Calculated properties

As2 In5 Sb3 (I-4m2, No. 119), under biaxial strain of -2.25% in the (001) plane, other dimensions fixed by vdW-DF2 → average of the two in-plane principal stresses (tension taken as positive) -1.676 GPa
K2TaNbO6 (R3m), -4.5% biaxial strain in the (11-20) plane, other dimensions held by r2SCAN → average of the two in-plane principal stresses (tension taken as positive) -25.08 GPa
hafnium titanate (C2/m, No. 12), -2.4% (001) biaxial strain by PBEsol → average of the two in-plane principal stresses (tension taken as positive) -6.192 GPa
Ba1 Ca1 O6 Ti2 (P4/mmm, No. 123), -1.5% (001) biaxial strain by PBEsol → average of the two in-plane principal stresses (tension taken as positive) -6.211 GPa
high quartz (silicon dioxide), under biaxial strain of +2.4% in the (10-10) plane, other dimensions fixed by r2SCAN → average of the two in-plane principal stresses (tension taken as positive) 7.582 GPa
Ba2 O1 Pb1 Sr1 (P4/mmm, No. 123), +3.6% (001) biaxial strain by LAK → average of the two in-plane principal stresses (tension taken as positive) 1.870 GPa
Al3 Co1 Cu3 (Imm2, No. 44), +1.5% (100) biaxial strain by PBEsol (remark: doubtful) → average of the two in-plane principal stresses (tension taken as positive) 3.356 GPa
Fe1 Ni3 (C2/m, No. 12), under biaxial strain of +1% in the (001) plane, other dimensions fixed by PBE → average of the two in-plane principal stresses (tension taken as positive) 4.138 GPa
Ge1 Pt2 Ru2 Si3 (Pm, No. 6), +3% (001) biaxial strain by PBEsol → average of the two in-plane principal stresses (tension taken as positive) 8.327 GPa
Ga2 Nb1 Ti1 (Pmmm, No. 47), -2.25% (001) biaxial strain by PBEsol (remark: doubtful) → average of the two in-plane principal stresses (tension taken as positive) -6.430 GPa
Sn2GeTe3 (P-3m1), +2% biaxial strain in the (11-20) plane, other dimensions held by PBE → average of the two in-plane principal stresses (tension taken as positive) 1.934 GPa
Br3 Cs2 I3 Sn2 (Pmmm, No. 47), -1.5% (001) biaxial strain by LDA → average of the two in-plane principal stresses (tension taken as positive) -1.032 GPa
c-indium sesquioxide, -3% (001) biaxial strain by PBEsol → average of the two in-plane principal stresses (tension taken as positive) -7.702 GPa
Ge5 N8 Si1 (F-43m, No. 216), -2% (001) biaxial strain by PBEsol → average of the two in-plane principal stresses (tension taken as positive) -9.676 GPa
O10 Ru1 V2 W1 (Pmn21, No. 31), +3% (001) biaxial strain by r2SCAN → average of the two in-plane principal stresses (tension taken as positive) 3.972 GPa
Au1 Cu1 Sn8 (C222, No. 21), under biaxial strain of +1% in the (001) plane, other dimensions fixed by PBE (remark: doubtful) → average of the two in-plane principal stresses (tension taken as positive) 1.149 GPa
dipotassium disilicate (I41/a, No. 88), +2% (110) biaxial strain by PBEsol → average of the two in-plane principal stresses (tension taken as positive) 1.429 GPa
Ge1 O4 Si1 (I-4, No. 82), under biaxial strain of +2.4% in the (110) plane, other dimensions fixed by rigid-ion Morse (force field) (remark: doubtful) → average of the two in-plane principal stresses (tension taken as positive) 5.707 GPa
Al1 Ba1 H1 Si1 (P3m1, No. 156), -2.4% (0001) biaxial strain by PBE → average of the two in-plane principal stresses (tension taken as positive) -3.710 GPa
Ga3 In2 Sb5 (I-4m2, No. 119), +2.4% (001) biaxial strain by PBEsol → average of the two in-plane principal stresses (tension taken as positive) 1.522 GPa
Li2 Mo1 O4 Zr1 (P-6m2, No. 187), +1.5% (0001) biaxial strain by PBEsol (remark: doubtful) → average of the two in-plane principal stresses (tension taken as positive) 4.596 GPa
Al2 In1 Ni1 (P2/m, No. 10), +1.2% (001) biaxial strain by PBE → average of the two in-plane principal stresses (tension taken as positive) 1.565 GPa
Si1 Yb1 (Cmcm, No. 63), +3% (100) biaxial strain by PBE → average of the two in-plane principal stresses (tension taken as positive) 3.091 GPa
Al1 Ga1 Sb2 (C2/m, No. 12), under biaxial strain of +2% in the (001) plane, other dimensions fixed by r2SCAN → average of the two in-plane principal stresses (tension taken as positive) 2.832 GPa
Hg2 Se1 Te4 Zn3 (Imm2, No. 44), -3% (001) biaxial strain by PBE → average of the two in-plane principal stresses (tension taken as positive) -1.662 GPa
La2 Lu1 O6 Y1 (P21/c, No. 14), under biaxial strain of +3% in the (001) plane, other dimensions fixed by PBE → average of the two in-plane principal stresses (tension taken as positive) 8.684 GPa
Bi1 In2 Sb1 (P4mm, No. 99), -2.4% (110) biaxial strain by PBE+D3(BJ) → average of the two in-plane principal stresses (tension taken as positive) -1.451 GPa
Hf2 Nb1 O8 Zr1 (Pmm2, No. 25), under biaxial strain of +2% in the (001) plane, other dimensions fixed by PBEsol → average of the two in-plane principal stresses (tension taken as positive) 11.79 GPa
O9 Te1 W2 (P4/mmm, No. 123), +2% (001) biaxial strain by r2SCAN → average of the two in-plane principal stresses (tension taken as positive) 11.94 GPa
NbPt3S6Se2 (P2/m), -1% biaxial strain in the (100) plane by optB88-vdW → average of the two in-plane principal stresses (tension taken as positive) -1.409 GPa
Hf2ZrTiO8 (P-42m), +2.4% biaxial strain in the (001) plane by r2SCAN → average of the two in-plane principal stresses (tension taken as positive) 10.28 GPa
Zr2WVO8 (Cmmm), -1% biaxial strain in the (001) plane by MACE-MPA-0 (machine-learned potential) → average of the two in-plane principal stresses (tension taken as positive) -2.372 GPa